crystal, symmetry, case, functional, remark, E_surf [J/m²]
ZrSn2, Fddd, "(010) surface, 12.1 Å film", PBE, -, 1.08
TiNbGe₂(010) slab, Cmmm, 7.0 Å slab, PBE, doubtful: it includes the strain energy of another functional's geometry, 1.07
PtPdSi2, P21/m, "(010) surface, 5.4 Å film", PET-OMAD-S (machine-learned potential), -, 1.60
PdNiSi₂(010) slab, Pmc2₁, 11.7 Å slab, PBEsol, -, 2.04
Ta₃CN₂(010) slab, Cm, 5.9 Å slab, r2SCAN, -, 3.13
ZnSiCS, R3m, "(11-20) surface, 8.2 Å film", PBEsol, -, 0.99
hafnium germanate(001) slab, P2/c, 4.9 Å slab, WC, doubtful: it includes the strain energy of another functional's geometry, 1.27
ScGaN2, P3m1, "(11-20) surface, 8.5 Å film", SCAN, doubtful: it includes the strain energy of another functional's geometry, 1.48
ZnSb₂(001) slab, Pa3̄, 16.4 Å slab, r2SCAN+D4, -, 0.29
TiSi₃C₄(112̄0) slab, P3m1, 4.7 Å slab, PET-OMAD-S+D3(BJ) (machine-learned potential), -, 2.89
PdNi₂(101̄0) slab, P3̄m1, 4.6 Å slab, MACE-MPA-0 (machine-learned potential), -, 1.77
AlPO4, P21, "(001) surface, 9.0 Å film", SevenNet-l3i5 (machine-learned potential), -, 0.89
BNbO₄(110) slab, I4₁/amd, 8.9 Å slab, SevenNet-0 (machine-learned potential), -, 1.21
Al₄PAs₃(010) slab, Cm, 9.9 Å slab, r2SCAN, -, 0.81
C54 titanium digermanide(010) slab, -, 8.7 Å slab, PET-OMAD-S (machine-learned potential), -, 1.57
AlB2-type TiB2, P6/mmm, "(11-20) surface, 7.5 Å film", PBEsol, -, 4.40